Simulation summary

[r2SCAN meta-GGA] GeSi in P-3m1, at 600 K: median free path (heat carriers) = 100 nm, median speed (heat carriers) = 3.4 km/s, median lifetime (heat carriers) = 31 ps
[r2SCAN+rVV10] Cs3Ho2Br9 in R-3c, at 300 K: median free path (heat carriers) = 5.7 nm, median speed (heat carriers) = 1.2 km/s, median lifetime (heat carriers) = 4.2 ps
[r2SCAN meta-GGA] CuAuS4 in P2/c, at 300 K: median free path (heat carriers) = 91 nm, median speed (heat carriers) = 2.2 km/s, median lifetime (heat carriers) = 37 ps
[r2SCAN meta-GGA] CuGa5Se8 in P-42m, T/K = 600: median free path (heat carriers) = 45 nm, median speed (heat carriers) = 2.0 km/s, median lifetime (heat carriers) = 20 ps
[r2SCAN meta-GGA] Zn2GeAs4 in Pnma, T/K = 600: median free path (heat carriers) = 44 nm, median speed (heat carriers) = 2.2 km/s, median lifetime (heat carriers) = 19 ps
[r2SCAN+U] Sr3Fe2(SeO3)6 in R-3c, T/K = 300: median free path (heat carriers) = 42 nm, median speed (heat carriers) = 2.3 km/s, median lifetime (heat carriers) = 15 ps
[r2SCAN meta-GGA] InAlN2 in Pna21, at 600 K: median free path (heat carriers) = 210 nm, median speed (heat carriers) = 3.6 km/s, median lifetime (heat carriers) = 51 ps
[r2SCAN+U] Sr4CoNbO8 in Cmmm, T/K = 300: median free path (heat carriers) = 55 nm, median speed (heat carriers) = 3.4 km/s, median lifetime (heat carriers) = 14 ps
[r2SCAN+U] FeBO3 (iron borate) in Pnma, T/K = 300: median free path (heat carriers) = 36 nm, median speed (heat carriers) = 4.1 km/s, median lifetime (heat carriers) = 6.8 ps
[r2SCAN meta-GGA] Ti7TaN8 in Fm-3m, T/K = 300: median free path (heat carriers) = 51 nm, median speed (heat carriers) = 4.0 km/s, median lifetime (heat carriers) = 16 ps
[r2SCAN meta-GGA] Sr3Al2P4 in C2/c, T/K = 600: median free path (heat carriers) = 28 nm, median speed (heat carriers) = 3.0 km/s, median lifetime (heat carriers) = 7.8 ps
[r2SCAN+rVV10] TlTbP2Se6 in P21, at 300 K: median free path (heat carriers) = 37 nm, median speed (heat carriers) = 1.5 km/s, median lifetime (heat carriers) = 21 ps
[r2SCAN meta-GGA] CaMg2CrN4 in Pmn2_1, T/K = 600: median free path (heat carriers) = 33 nm, median speed (heat carriers) = 3.9 km/s, median lifetime (heat carriers) = 6.6 ps
[r2SCAN meta-GGA] Sc2O2S (scandium oxysulfide) in P6_3/mmc, T/K = 600: median free path (heat carriers) = 7.9 nm, median speed (heat carriers) = 3.9 km/s, median lifetime (heat carriers) = 2.2 ps
[r2SCAN+rVV10] Ba2TeS in P6_3/mmc, T/K = 600: median free path (heat carriers) = 9.0 nm, median speed (heat carriers) = 1.8 km/s, median lifetime (heat carriers) = 5.3 ps
[r2SCAN meta-GGA] GeSi3 in P-4m2, T/K = 300: median free path (heat carriers) = 1200 nm, median speed (heat carriers) = 3.9 km/s, median lifetime (heat carriers) = 270 ps